Compound & Space group & Case & Functional & Remark & Result \\
\hline
ordered Ga0.75Al0.25P & P-43m & Zn at an interstitial site, an ordered alloy, in the growth that favours it most, with chemical potentials relative to the elements of 0 eV for Zn & r2SCAN with HSE06 band edges & a lower state may be missing; not checked against measurements & formation energy with Fermi level at valence band top (charge +2) 0.33 eV; formation energy with Fermi level at valence band top (charge +1) 1.63 eV; formation energy with Fermi level in mid gap 2.62 eV \\
a single Bi adatom on Rh(111) & - & - & transition-state theory on RPBE with PBEsol's prefactor & the same calculation in r2SCAN+rVV10 missed its lab check on barriers & rate per path of hopping in the easiest direction (25 °C) 2.8e+09 s⁻¹; rate per path of hopping in the easiest direction (100 °C) 9.7e+09 s⁻¹; rate per path of hopping in the easiest direction (250 °C) 4e+10 s⁻¹ \\
amorphous In-Ga-O with In:Ga = 1:1 & - & O atom (neighbours Ga at 1.92 Å (which has 4 O), In at 2.15 Å (5 O), In at 2.25 Å (6 O), In at 2.34 Å (6 O); 3.96 Å from the defect) at an O vacancy (charge +2; the missing O was bonded to 1 In and 2 Ga; nearest metals Ga at 2.1 Å, In at 2.3 Å, Ga at 2.4 Å, Ga at 3.0 Å and In at 3.5 Å), 1 eV broadening, energy scale calibrated to ZnO's measured peak & r2SCAN with half a core hole & not checked against measurements; a learned potential made the glass & peak cross-section of the O K-edge absorption (1st of 2 peaks) 0.83 Mb; peak cross-section of the O K-edge absorption (2nd of 2 peaks) 1.28 Mb \\
an extra Ru atom in amorphous SiBCN with 8% H & - & charge +1, mean over cells & r²SCAN & the glass is a bond-switching model; charge or spin leaves the guest in some cells; an electronic state is unsure & Bader charge of Ru (at the transition state of migration) 0.13 e; strain energy of the glass (at the transition state of migration) 0.75 eV \\
amorphous In-Ga-Zn oxide (In:Ga:Zn = 1:4:1) & - & O atom (bonded to 1 In and 2 Ga; to 2 Ga and 1 Zn without the defect; 2.50 Å from the defect) at an O vacancy holding one H (charge +1; as H on metal; the missing O was bonded to 1 In and 2 Ga; nearest metals Ga at 2.0 Å, In at 2.1 Å, Ga at 2.2 Å, Ga at 3.1 Å and In at 3.6 Å) & r²SCAN & not checked against measurements; a learned potential made the glass; without the cell's charged background, about 0.2 eV higher per unit of positive charge; with the core hole its sign may differ & initial-state O 1s binding-energy shift (relative to its element's mean in the defect-free film) -0.02 eV; initial-state O 1s binding-energy shift (relative to the same atom without the defect) 0.00 eV \\
the gas-phase abstraction In(CH3)3 + NH2 → In(CH2)(CH3)2 + NH3 & - & - & transition-state theory with Eckart tunneling on r2SCAN-D4//ωB97X-D3(BJ) & - & log10 of the rate constant in cm³ molecule⁻¹ s⁻¹ (100 °C, high-pressure limit) -14.1; log10 of the rate constant in cm³ molecule⁻¹ s⁻¹ (200 °C, high-pressure limit) -14.0; log10 of the rate constant in cm³ molecule⁻¹ s⁻¹ (300 °C, high-pressure limit) -13.9; log10 of the rate constant in cm³ molecule⁻¹ s⁻¹ (400 °C, high-pressure limit) -13.8 \\
hydroxylated α-cristobalite SiO2(101) (single silanols, 4.9 OH/nm²) & - & reaction Ga-O-H* + SiCl4 → Ga-O-SiCl3* + HCl (next cycle's ligand exchange; following O-H* + GaMe3 → O-GaMe2* + CH4 and then O-GaMe2* + H2O → O-GaMe(OH)* + CH4 and then O-GaMe(OH)* + H2O → O-Ga(OH)2* + CH4; the grafted Ga is bonded to one O and one OH of the surface), 1.63 nm² cell & r2SCAN+rVV10 & the saddle covers only part of the step; the starting surface has a lower form; charges from the smooth valence density & Bader charge of the reacting O atom at the transition state -1.33 e; Bader charge of the reacting H atom at the transition state 0.66 e; Bader charge of the reacting Si atom at the transition state 2.88 e; Bader charge of the reacting Cl atom at the transition state -0.71 e \\
h-BN & - & Al-for-B substitution, net spin 1 μB at charge -1 and 0 μB at charge -2 & HISS & one charge is never the lowest (negative U); such values missed their lab check & vertical photoionization energy (electron release from charge -2) 1.70 eV; vertical emission energy if radiative (hole capture at charge -2) 4.56 eV \\
interstitial Ni in densified vitreous SiO2 & - & mean over cells' lowest sites & DD-PBE0 on r2SCAN geometries & not checked against measurements; the glass is a bond-switching model; this method may prefer other sites & transition level above valence band (+1/0) 6.68 eV; transition level above valence band (0/-1) 7.30 eV \\
SiH3 adsorbed on Ir(111) precovered with 7.8 Cl per nm² & - & 1.03 nm² cell & optB88-vdW//rev-vdW-DF2 & the same calculation in rev-vdW-DF2 missed its lab check on clean surfaces; a bond is so stretched that an adsorbate may be little more than its pieces; the layer rearranges into a higher form than its reference, and a lower one may exist; an adsorbed state may be short-lived; the search may have missed a lower arrangement of the layer & formation energy (against SiH4(g) and H2(g)) -1.21 eV \\
gaseous MoCl4(NCMe)2 & - & name: bis(acetonitrile)tetrachloromolybdenum & ωB97M-V//ωB97X-D3(BJ) & not checked against measurements; the ion may have a lower form & adiabatic electron affinity 2.69 eV \\
HfCp(NMe2)3 adsorbed on fluorinated bixbyite In2O3(111), with 3.4 bridging F per nm² & - & coverage 0.56 per nm², intact & RPBE-D3//r2SCAN+rVV10 & not checked against measurements; a bond of the surface opens & adsorption energy (negative if bound) -1.80 eV \\